1. ScHfPt4In2 (P-6m2), neutral Hf vacancy, 32-atom cell, from the pure elements: GAM (remark: doubtful: it includes the strain energy of another functional's geometry) defect formation enthalpy ΔHf 2.55 eV